DFT results

Task: estimate the DFT (r2SCAN) result for cubic ZrIrBi (space group F-43m) (T/K = 300).
Answer: median mean free path of heat-carrying phonons 72 nm, κ-weighted median phonon speed 2.2 km s⁻¹ and median lifetime of the phonons responsible for heat conduction 28 ps